Simulation summary

crystal, method, remark, valence offset (film less substrate) [eV], conduction offset (film less substrate) [eV]
hexagonal PrBr3 (10-11) deposited on cubic BaSnO3 (100), r2SCAN+rVV10 with HSE06 band edges, 4f levels left out, 0.389, 2.11
"cubic BAs (110) deposited on trigonal SiO2 (10-10), fit 3", r2SCAN+rVV10 with HSE06 band edges, -, 4.28, -1.83
"tetragonal Ca2ZnN2 (001) deposited on cubic MgS (100), fit 2", r2SCAN+rVV10 with HSE06 band edges, -, 2.14, -0.101
tetragonal K2PtCl4 (100) deposited on trigonal MgI2 (0001), r2SCAN+rVV10 with HSE06 band edges, -, 1.21, 0.141
tetragonal AuBr (001) deposited on cubic Ge (100), r2SCAN+rVV10 with HSE06 band edges, -, -1.67, 0.165
cubic TbN (100) deposited on cubic InP (110), r2SCAN+rVV10 with HSE06 band edges, 4f levels left out, 0.0284, -0.624
R-3m RbSmS2(0001) on P63/mmc GaS(0001), r2SCAN+rVV10 with HSE06 band edges, 4f levels left out, 1.85, 2.66
rhombohedral LiCoO2 (10-14) deposited on tetragonal AlInP2 (001) [zincblende (100)], r2SCAN+rVV10 with HSE06 band edges, -, -1.43, 0.632
tetragonal CuGaS2 (101) deposited on cubic SrTiO3 (110), r2SCAN+rVV10 with HSE06 band edges, -, 1.90, 0.749
P-3m1 HfSe2(0001) on P63mc CdS(11-20), r2SCAN+rVV10 with HSE06 band edges, -, 0.554, -0.638
tetragonal Ba2ZrS4 (001) deposited on cubic KI (100), r2SCAN+rVV10 with HSE06 band edges, -, 1.19, -2.16
rhombohedral TeO3 (01-12) deposited on tetragonal CuInSe2 (101), r2SCAN+rVV10 with HSE06 band edges, -, -2.41, -0.00809